Computed values

| formula | space group | functional | result | measured |
|---|---|---|---|---|
| AuCu₂F₆ | C2/c, #15 | r2SCAN+U | largest local spin moment inside an integration sphere 0.74 μB; E(best non-AM order) − E(best AM order) -30 meV per magnetic atom | - |
| Na3MnIn3S8 | R-3m | r2SCAN | EFG Vzz (Na) -0.45 ×10²¹ V/m²; (Vxx − Vyy)/Vzz at the Na site 0.25; magnitude of e²qQ/h at the Na site 1.14 MHz; position of the highest-frequency peak in the sodium NQR spectrum 0.577 MHz; EFG Vzz (Mn) 0.39 ×10²¹ V/m²; (Vxx − Vyy)/Vzz at the Mn site 0.05 | - |
| Ir₂CoTa | P4/mmm, #123 | r2SCAN | tantalum 5d occupation number per atom 3.9; occupied Ta 5d band centre relative to EF -3.81 eV; cobalt 3d occupation number per atom 7.7; occupied Co 3d band centre relative to EF -2.26 eV; iridium 5d occupation number per atom 7.9; occupied Ir 5d band centre relative to EF -3.60 eV | - |
| SnRh₂LaP | P4/nmm, #129 | r2SCAN | reflectance (λ = 450 nm) 44 %; reflectance (λ = 550 nm) 44 %; reflectance (λ = 633 nm) 47 %; reflectance (λ = 650 nm) 48 % | - |
| UTlKCl₆ | P-31c, #163 | r2SCAN+U | Nv at 300 K 3.5e+20 cm^-3; splitting between the top valence band and the next same-spin band 0.00 eV; absolute energy difference between the majority- and minority-spin VBMs 0.90 eV | - |
| Cu₂S (copper(I) sulfide) | R-3m, #166 | r2SCAN | electron effective mass for density of states calculations 0.54 m_0; NC (300 K) 9.9e+18 cm^-3; energy separation to the next conduction band 0.00 eV; effective mass of holes 0.82 m_0; valence-band density-of-states effective mass 5.2 m_0; Nv at 300 K 2.9e+20 cm^-3 | Cu2S (phase not stated): hole mass = 0.7 m_e (300 K) |
| RuCo₂Hf₃ | P4/mmm, #123 | r2SCAN with spin–orbit coupling | magnetocrystalline anisotropy coefficient 0.98 MJ/m³; magnetic anisotropy energy (MAE) 0.30 meV per magnetic atom; anisotropy field 10 T; dimensionless magnetic hardness (κ) 4.65; theoretical limit of the magnetic energy product (BH)_max 11 kJ/m³; spin magnetization 0.24 T | - |
| Cu₃LaS₃ | R-3, #148 | r2SCAN | average Bader volume of La 20.4 Å3; average Bader volume of Cu 13.2 Å3; average Bader volume of S 23.8 Å3 | - |